At the HSE12s level, Co2Ge (space group #62) (no spin) shows a density of states N(E) averaged over approximately EF ± 0.4 eV of 0.463 states/eV per atom.
According to r²SCAN+D3(BJ), BaAs2Cl8 (space group C2/m) has a formation enthalpy of -1.30 eV/atom.
At the GGA-PBEsol level, Pt2PdMn3 (space group P3m1) (spins alternating (11-20) planes) shows a V/N of 13.8 Å³/atom.
According to rev-vdW-DF2, ordered GaTe0.5S0.5 (space group #164) (+1.6% uniaxial strain along [1-100], other dimensions held) has a strain energy of 1.314 meV per atom and a stress along the uniaxial loading direction (positive for tension) of 1.219 GPa.